First-principles data

* AlB3P4 (space group P-43m, No. 215), neutral P self-interstitial, 32-atom supercell, referenced to the pure elements: PBE+D3(BJ) (remark: doubtful: it includes the strain energy of another functional's geometry) defect formation energy 3.68 eV
* Al2InGaSe4, neutral Al vacancy (next to 1 In and 3 Se) in a sheet, 32-atom cell, from the pure elements: GGA-PBEsol (remark: doubtful: it includes the strain energy of another functional's geometry) defect formation energy 2.29 eV
* MoSSe (space group P-6m2, No. 187), neutral S self-interstitial, 24-atom supercell, referenced to the pure elements: PBE+D2 (remark: doubtful: it includes the strain energy of another functional's geometry) defect formation energy 2.22 eV
* MoB4 (space group Immm), neutral Mo vacancy, 40-atom cell, B-rich: GGA-PBEsol defect formation energy 4.24 eV
* MgZnO2 (space group R-3m, No. 166), neutral missing O atom, 28-atom supercell, referenced to the pure elements: GGA-PBE (remark: doubtful: it includes the strain energy of another functional's geometry) defect formation energy 5.18 eV
* Sb2SSeTe (space group R3m), neutral Te-on-S antisite, 35-atom cell, from the pure elements: PET-OMat-S+D3(BJ) (machine-learned potential) defect formation energy 0.76 eV
* SnSi3 (space group P-4m2), neutral Sn vacancy, 32-atom cell, Si-rich: GGA-PBE defect formation energy 2.83 eV
* WMoO6 (space group P4mm, No. 99), neutral missing W atom, 32-atom supercell, referenced to the pure elements: GGA-PBE (remark: doubtful: it includes the strain energy of another functional's geometry) defect formation energy 16.52 eV
* Ge7C (space group P-43m, No. 215), neutral missing C atom, carbon-rich, 32 atoms/cell: PET-OMAD-S (machine-learned potential) defect formation energy -0.23 eV
* demicheleite-(Br) (bismuth sulfobromide), neutral Br-on-S antisite, 24-atom supercell, referenced to the pure elements: SevenNet-0+D3(BJ) (machine-learned potential) defect formation energy -0.29 eV
* TaNb3S4Se4 (space group P3m1), neutral S interstitial, 36-atom cell, from the pure elements: rev-vdW-DF2 (remark: doubtful: it includes the strain energy of another functional's geometry) defect formation energy 1.51 eV
* alpha-quartz silica (space group P3_221, No. 154), neutral missing O atom, oxygen-rich, 27 atoms/cell: r2SCAN+D3(BJ)-ATM (remark: doubtful: it includes the strain energy of another functional's geometry) defect formation energy 5.92 eV